crystal & space group & case & method & remark & result \\
\hline
reactant complex of the gas-phase protolysis Ni(tmeda)Cl2 + N2H4 → Ni(NH2NH)(tmeda)Cl + HCl & - & triplet; tmeda: tetramethylethylenediamine & ωB97X-V & - & H-Cl distance (bond that the reaction forms) 2.42 Å; H-Cl Mayer bond order (bond that the reaction forms) 0.08 \\
monoclinic Pd-Bi compound PdBi & No. 14 & r2SCAN-relaxed structure, a < c < b & r²SCAN + Boltzmann transport with a constant mean free path & this method missed its lab check; the bands' parts of the mean Hall coefficient nearly cancel, so unequal scattering could change even its sign & apparent carrier density from the size of the mean Hall coefficient at 295 K 18.4 ×10²² cm⁻³; Hall mobility at 295 K per nm of mean free path 0.233 cm²/(V s) \\
H-covered Si(001)-2×1 & - & reaction H* + H* → H2(g) (recombinative desorption) at the two atoms of one dimer (Si-H and C-H), 2.36 nm² cell & RPBE//r²SCAN+rVV10 & r2SCAN+rVV10 missed its lab check on barriers & activation barrier 2.93 eV; reverse barrier (from the adsorbed products) 0.93 eV \\
gas-phase reaction Al(N(CH3)2)2(dmap) → Al(CH3N(CH3)CH2CH(CH2)O)(N(CH3)2) + HN(CH3)2 & - & dmap: 1-dimethylamino-2-propoxide & r²SCAN-D4//PBE0-D3(BJ) & not checked against measurements & reaction enthalpy at 298 K 207.2 kJ/mol \\
amorphous Ga-Zn oxide (Ga:Zn = 1:2) & - & Zn atom (neighbours O at 1.93, 1.96, 2.03 and 2.17 Å; nearest metal Zn at 3.02 Å; 4.6 Å from the defect) at an O vacancy (charge +1; the missing O was bonded to 4 Zn; nearest metals Zn at 1.8 Å, Zn at 2.0 Å, Zn at 2.1 Å, Ga at 2.9 Å and Zn at 3.0 Å) & LAK on r²SCAN geometries & a learned potential made the glass; this form is never the stable one in HSE06 & net s spin on the atom (in its PAW sphere) 0.003 electrons; net p spin on the atom (in its PAW sphere) 0.002 electrons; net d spin on the atom (in its PAW sphere) 0.002 electrons \\
amorphous InGaZnO_x (In/Ga/Zn molar ratio 1/4/1) & - & Ga atom (bonded to 4 O; 2.60 Å from the defect) at interstitial H (charge +1; as a hydroxyl; nearest metals Ga at 2.4 Å, Ga at 2.5 Å, Ga at 2.6 Å, Ga at 2.6 Å and In at 2.7 Å) & LAK on r²SCAN geometries & such values missed their lab check; a learned potential made the glass & quadrupole coupling C_Q of ⁷¹Ga 19.4 MHz \\
pristine wurtzite ZnO(10-10) & - & reaction MoO2Cl2 → MoO2Cl* + Cl* (dissociative adsorption), 1.34 nm² supercell & r²SCAN+rVV10 & - & Bader charge of the reacting Zn atom at the transition state 1.28 e; Bader charge of the reacting O atom at the transition state -1.27 e; Bader charge of the reacting Mo atom at the transition state 2.55 e; Bader charge of the reacting Cl atom at the transition state -0.58 e \\
amorphous Si$_{3}$N$_{4}$ surface with 4.3 NH$_{2}$ nm⁻² and 4.3 NH nm⁻² & - & MoF6 adsorbed on a full inhibitor layer of acetic acid (bound by AcOH + NH2* → C2H3O2* + NH3; 4.3 per nm²), less one molecule per cell,, surface cell area 1.16 nm² & r²SCAN+rVV10 & one patch of a glass that a learned potential made; the slab has a lower form & shortest distance from the molecule's F to the surface's H 2.20 Å; shortest distance from the molecule's Mo to the surface's N 2.26 Å; height of the precursor's Mo above the undisturbed layer's top heavy atom -0.9 Å; net Bader charge of the adsorbed molecule -0.37 e \\
one added water molecule (whole or as two hydroxyls) in amorphous In-Zn oxide (In:Zn = 1:5) & - & at a site beside a void where it rests at charge 0 as two hydroxyls, with O bonded to Zn at 1.98 Å, Zn at 2.01 Å, In at 2.25 Å, and O bonded to Zn at 1.98 Å, In at 2.24 Å, Fermi level at the conduction band minimum, against water vapour & r²SCAN & a learned potential made the glass; not checked against measurements, and a related check on crystals missed; without dispersion; one site in one model & formation energy (charge 0) -2.00 eV \\
bare Cu(111) & - & reaction HfCp(NMe2)3 → C11H22HfN3* + H* (by C-H scission; HfCp(NMe2)3 = (cyclopentadienyl)tris(dimethylamido)hafnium) at a full inhibitor layer of benzenethiol (bound by PhSH → C6H5S* + ½ H2; 5.4 per nm²), 1.48 nm² cell, gas at 10 Pa & transition-state theory on r²SCAN+rVV10 & not checked against measurements; a surface atom is drawn up, over an unknown barrier; from a constrained structure, not a true saddle; its electronic state is in doubt; with estimated vibrations & log10 of the prefactor of the reaction from the adsorbed state in s⁻¹ (250 °C) 12.7; log10 of the rate constant of the reaction from the adsorbed state in s⁻¹ (250 °C) -23.5 \\
amorphous InGaZnO$_{4}$ quenched at 270 K/ps & - & O atom (bonded to 2 In and 1 Zn at 1.92 to 2.09 Å), melt-quench model no. 5, without defects & r²SCAN with semicore states & such values missed their lab check; a learned potential made the glass & quadrupole coupling C_Q of ¹⁷O 5.30 MHz \\
Kr–Lu pair (neutral atoms, isolated) & - & lowest state found, referenced to the free atoms & scalar-relativistic CCSD(T) & not checked against measurements & interaction energy (0.6 Å apart) 1593.7 eV; interaction energy (0.7 Å apart) 888.4 eV; interaction energy (0.8 Å apart) 531.6 eV; interaction energy (0.9 Å apart) 333.3 eV; interaction energy (1 Å apart) 214.3 eV; interaction energy (1.1 Å apart) 141.4 eV \\
anatase-type TiO$_{2}$ containing 1 interstitial Li and 1 Ti-site La for every 8 formula units & - & most stable configuration found, fully relaxed cell, P1 symmetry, ideal anatase axes with a ≤ b & LDA & the same calculation in PBEsol on the r2SCAN+rVV10 structure missed its lab check & optical permittivity along a 6.06; optical permittivity along b 6.02; optical permittivity along c 5.59 \\
oxygen vacancy near the a-Al$_{2}$O$_{3}$/a-InGa$_{3}$Zn$_{2}$O$_{8}$ interface & - & 1.2 Å into the amorphous Al2O3 from interface 1, total charge +1, reaction: H in the O vacancy → the vacancy + H on a nearby anion & r²SCAN & one path at one site in one model; only H's modes are counted; not checked against measurements & zero-point correction to the forward barrier (with hydrogen) -0.097 eV; zero-point correction to the forward barrier (with deuterium) -0.068 eV; zero-point correction to the reverse barrier (with hydrogen) -0.174 eV; zero-point correction to the reverse barrier (with deuterium) -0.123 eV; zero-point correction to the reaction energy (with hydrogen) 0.078 eV; zero-point correction to the reaction energy (with deuterium) 0.055 eV \\
a Si dangling bond (backed by two O and one Si) near the interface of SiO2 on Si(111) & - & 1.4 Å into the amorphous SiO2 from interface 1, total charge 0, reaction: Si• + H2 → Si-H + H & LC-ωPBE & one path at one site in one model; the released atom ends up bonded, not free; an end point may not be fully relaxed; more than one step, with one saddle converged; the same calculation in HSE06 missed its lab check & forward barrier 0.75 eV \\
Ca:ZrO$_{2}$ in the antipolar Pbca phase, 3.12 cation% Ca, with compensating V_O on 1.56% of O sites & - & ε$_{xx}$ = ε$_{yy}$ = 0% referred to the polar phase's (111) plane, this phase's own lowest-energy orientation, one SQS realization, Zr$_{31}$CaO$_{63}$ & LDA & not checked against measurements & shortest edge of the pseudocubic cell 5.003 Å; middle edge of the pseudocubic cell 5.052 Å; longest edge of the pseudocubic cell 5.218 Å \\
gaseous SOBr & - & name: bromooxosulfur & r²SCAN-D4//ωB97X-D3(BJ) & not checked against measurements; a ground state's spin is unsure & adiabatic electron affinity 1.96 eV; anion vertical detachment energy 3.71 eV \\
Cr–La pair (neutral atoms, isolated) & - & lowest-energy electronic state found & scalar-relativistic r²SCAN & - & energy of the next electron configuration found above the lowest (2 Å apart) 0.91 eV; energy of the next electron configuration found above the lowest (2.2 Å apart) 0.61 eV \\
aqueous [WO$_{2}$F$_{2}$(H$_{2}$O)$_{2}$] complex & - & distorted coordination octahedron, total spin 0 & B3LYP-D4/C-PCM with no outer waters & - & bond length from W to F 1.913 Å; bond length from W to oxo 1.725 Å; shortest bond length from W to water 2.291 Å; longest bond length from W to water 2.327 Å \\
free-standing slab model of the (101) surface of polar orthorhombic Pmn2_1 HfO$_{2}$ containing 6 cation layers & - & hkl for a 3.4 × 5.1 × 3.8 Å cell, adsorbate-free, P+ and P− faces assigned as cut & r²SCAN+rVV10 & not checked against measurements; the film left that phase as it relaxed, and what it became depends on the search & excess stress per face along the cell's 5.09 Å edge (positive if tensile) 1.71 N/m; excess stress per face perpendicular to the cell's 5.09 Å edge (positive if tensile) 3.70 N/m; magnitude of the shear excess stress per face along the cell's 5.09 Å edge 5.75 N/m \\
gas-phase reaction W(NtBu)2(OiPr)2 → W(NtBu)2H(OiPr) + Me2CO & - & - & ωB97M(2)//PBE0-D3(BJ) & not checked against measurements & activation enthalpy at 298 K (one step) 149.4 kJ/mol \\
gas-phase ligand-exchange reaction NbF$_{5}$ + SiH$_{2}$Cl$_{2}$ → NbHF$_{4}$ + SiHCl$_{2}$F & - & - & r²SCAN-D4//ωB97X-D3(BJ) & not checked against measurements & activation enthalpy at 298 K (from separated reactants, singlet path) 55.8 kJ/mol \\
Mo(110), with half a layer of O in threefold hollows (2×1) & - & C atom (in C3H9Si; bonded to 3 H and Si; one of 3 alike) of the adsorbed product of the step SiMe3(NMe2) → SiMe3* + NMe2*, coverage 0.89 per nm² & r²SCAN on r²SCAN+rVV10 geometries & the product may have lower forms & Bader charge of C (ground state) -0.77 e \\
diamond cubic silicon & - & germanium-hydrogen pair ($\mathrm{Ge_{Si}}$–$\mathrm{H_{i}}$), total magnetization (μB): 1 for q = 0, 0 for q = -1, metastable minimum for q = 0 & HISS + one-dimensional multiphonon theory with HSE06 coupling & one charge is never the lowest (negative U); other routes probably dominate; such values missed their lab check badly, and real capture can be far faster & direct multiphonon capture cross-section at 300 K (electron capture at charge 0) 1e-22 cm² \\
supported Sb_5 cluster on bare TiN(100) & - & best structure from the search, no reaction with the substrate & GGA-PBEsol & the same calculation in r2SCAN+rVV10 missed its lab check & binding energy per atom against isolated adatoms (positive if bound) 0.20 eV; energy to detach one atom as an isolated adatom 0.07 eV; binding energy per atom against free atoms (positive if bound) 3.01 eV; energy to split into adsorbed clusters of 3 and 2 atoms 0.92 eV \\
amorphous InGaZnO_x (In/Ga/Zn molar ratio 5/1/6) & - & Zn atom (bonded to 3 O and 1 H; to 4 O without the defect; 1.72 Å from the defect) at interstitial H (charge -1; as H on metal; nearest metals Zn at 1.7 Å, Zn at 1.7 Å, Ga at 2.8 Å, Zn at 3.0 Å and In at 3.1 Å) & r²SCAN & such values missed their lab check; a learned potential made the glass; usually not the lowest form at this charge & quadrupole coupling C_Q of ⁶⁷Zn 18.4 MHz; field-gradient asymmetry η 0.83 \\
H–Ca pair (neutral atoms, isolated) & - & lowest-energy electronic solution found, head-on encounter, energy as E$_{CM}$ & scalar-relativistic LDA & not checked against measurements & distance of closest approach (at 1 eV) 1.275 Å; distance of closest approach (at 3 eV) 1.153 Å; distance of closest approach (at 10 eV) 0.917 Å; distance of closest approach (at 30 eV) 0.669 Å; distance of closest approach (at 100 eV) 0.4424 Å; distance of closest approach (at 300 eV) 0.2716 Å \\
gas-phase oxidative addition Ir(acac)(CO)2 + N2H4 → Ir(acac)(NH2)2(CO)2 & - & acac: acetylacetonate & ωB97M-V//ωB97X-D3(BJ) & this method missed its lab check on transition metals' reaction enthalpies & reaction enthalpy at 298 K -32.0 kJ/mol; Gibbs energy of reaction at 100 °C and 1 bar 25.8 kJ/mol; Gibbs energy of reaction at 200 °C and 1 bar 41.2 kJ/mol; Gibbs energy of reaction at 300 °C and 1 bar 56.3 kJ/mol; Gibbs energy of reaction at 400 °C and 1 bar 71.0 kJ/mol \\
gas-phase dissociation PbMe2 → PbMe + CH3 & - & - & B2GP-PLYP-D3(BJ)//ωB97X-D3(BJ) & not checked against measurements & bond dissociation energy at 0 K 1.84 eV \\
the reaction Al(C2H5)(Cp)* → Al(C2H5)* + (Cp)* on Al-terminated Al3Ta(110) & - & - & rev-vdW-DF2 & this method missed its lab check; the saddle has no imaginary mode on a rigid slab & activation barrier from the adsorbed reactant 0.26 eV \\
TaN & P-6m2 & randomly placed Si atoms on Ta sites, 11.8 per 100 lattice sites, or 24% of the Ta sites & GGA-PBEsol & many defects may have changed form on relaxing & typical distance from Si to the nearest Si 2.75 Å; typical distance from Si to the nearest Ta 2.62 Å; typical distance from Si to the nearest N 1.84 Å; typical distance from Ta to the nearest Ta 2.86 Å; typical distance from Ta to the nearest N 2.13 Å; typical distance from N to the nearest N 2.76 Å \\
cubic aluminum & No. 225 & freestanding 0.69-nm-thick (111)-oriented thin film, 3 atomic layers thick, top surface covered by an ordered hydrogen overlayer at 7.3 atoms nm⁻² & r²SCAN & the adsorbed layer is unstable against desorbing as molecules & density of states at the Fermi level (per atom of the conductor) 0.428 states/(eV atom) \\